Calculated properties

Crystal  Space group  System  Method  Remark  Result
(100) MoCr$_3$Rh$_4$ surface  I4/mmm  9.3 Å thick film  DFT (PBEsol)  not the ground state; doubtful  electronic density of states near the Fermi level (within about 0.2 eV) 1.186 states/eV per atom; near-E$_F$ spin polarization 10.24 %; largest on-site spin moment 2.991 Bohr magnetons
TiIrPdCu  F-43m  (110) surface, 8.5 Å film  HSE06 hybrid DFT  -  electronic density of states near the Fermi level (within about 0.2 eV) 0.347 states/eV per atom
(001) CaIrGaAl surface  C2/m  21.3 Å thick film  r2SCAN meta-GGA  -  electronic density of states near the Fermi level (within about 0.2 eV) 0.515 states/eV per atom
SrCa$_2$Al  P4/mmm  -  HSE06 hybrid DFT  -  electronic density of states near the Fermi level (within about 0.2 eV) 0.626 states/eV per atom; average Fermi velocity 6.010 10⁵ m/s
(110) MgV$_2$Ir$_3$ surface  P4/mmm  9.9 Å thick film  r2SCAN+SOC  -  electronic density of states near the Fermi level (within about 0.2 eV) 0.847 states/eV per atom
VFe$_2$Pt$_2$  -  slab cut parallel to the (001) plane, film thickness ca. 8 Å, Miller indices {110} in the underlying tetragonal lattice, Ir substitution at the outermost Pt positions  r2SCAN meta-GGA  doubtful  electronic density of states near the Fermi level (within about 0.2 eV) 0.778 states/eV per atom; near-E$_F$ spin polarization -33.05 %; largest on-site spin moment 3.086 Bohr magnetons
Ti2MoAu  P4/mmm  -  r2SCAN meta-GGA  -  electronic density of states near the Fermi level (within about 0.2 eV) 0.768 states/eV per atom; average Fermi velocity 3.658 10⁵ m/s
Zr2GaC  R-3m  (11-20) surface, 9.9 Å film  DFT-LDA  -  electronic density of states near the Fermi level (within about 0.2 eV) 0.663 states/eV per atom
Ti5CN4  I4/mmm  (001) surface, 10.6 Å film  DFT (PBEsol)  -  electronic density of states near the Fermi level (within about 0.2 eV) 0.517 states/eV per atom
BaPtNiAl5  Imm2  -  HSE06 hybrid DFT  -  electronic density of states near the Fermi level (within about 0.2 eV) 0.260 states/eV per atom
Mn2Fe2Co  R-3m  -  DFT (PBEsol)  -  electronic density of states near the Fermi level (within about 0.2 eV) 1.491 states/eV per atom
(001) ScHfAg surface  Pnma  6.0 Å thick film  DFT-LDA  -  electronic density of states near the Fermi level (within about 0.2 eV) 2.092 states/eV per atom
(110) Sc$_3$HfCu$_2$ surface  P4mm  6.7 Å thick film  r2SCAN meta-GGA  -  electronic density of states near the Fermi level (within about 0.2 eV) 1.125 states/eV per atom; near-E$_F$ spin polarization -4.02 %; largest on-site spin moment 0.200 Bohr magnetons
(100) Ti$_5$Ge surface  Cmmm  3.9 Å thick film  HISS  -  electronic density of states near the Fermi level (within about 0.2 eV) 0.628 states/eV per atom
(101) ThCr2Si2-type BaRh$_2$As$_2$ surface  -  11.5 Å thick film  DFT (PBEsol)  -  electronic density of states near the Fermi level (within about 0.2 eV) 0.518 states/eV per atom
MgRuNiGa  F$\bar{4}$3m  -  DFT (PBEsol)  -  electronic density of states near the Fermi level (within about 0.2 eV) 0.409 states/eV per atom; average Fermi velocity 5.431 10⁵ m/s; G$_{VRH}$ 79.12 GPa; E$_{VRH}$ 203.9 GPa; elastic stiffness constant C$_{11}$ 235.9 GPa; elastic stiffness constant C$_{12}$ 122.8 GPa
(11$\bar{2}$0) Hf$_2$CSb surface  R$\bar{3}$m  10.1 Å thick film  r2SCAN meta-GGA  -  electronic density of states near the Fermi level (within about 0.2 eV) 0.490 states/eV per atom
Fe$_5$CoNi$_4$  -  slab cut parallel to the (110) plane, film thickness ca. 8 Å, Miller indices {310} in the underlying tetragonal lattice, Mn substitution at the outermost Fe positions  DFT (PBEsol)  -  electronic density of states near the Fermi level (within about 0.2 eV) 0.878 states/eV per atom; near-E$_F$ spin polarization -47.88 %; largest on-site spin moment 3.816 Bohr magnetons
NbNi2Al5  I4/mmm  -  HSE06 hybrid DFT  -  electronic density of states near the Fermi level (within about 0.2 eV) 0.190 states/eV per atom
(100) Mg$_2$YAu$_2$ surface  I4/mmm  4.0 Å thick film  TM  -  electronic density of states near the Fermi level (within about 0.2 eV) 0.860 states/eV per atom
(110) Pd$_2$ZnIn surface  Fm$\bar{3}$m  6.7 Å thick film  HSE06 hybrid DFT  -  electronic density of states near the Fermi level (within about 0.2 eV) 0.344 states/eV per atom
(100) VIr$_5$ surface  Cmmm  7.6 Å thick film  HSE06 hybrid DFT  -  electronic density of states near the Fermi level (within about 0.2 eV) 0.744 states/eV per atom
(110) Pd$_5$CuIn$_4$ surface  P4/mmm  4.5 Å thick film  r2SCAN meta-GGA  -  electronic density of states near the Fermi level (within about 0.2 eV) 0.492 states/eV per atom
La2Fe2P2N  C2/m  (110) surface, 6.9 Å film  r2SCAN+rVV10  -  electronic density of states near the Fermi level (within about 0.2 eV) 0.632 states/eV per atom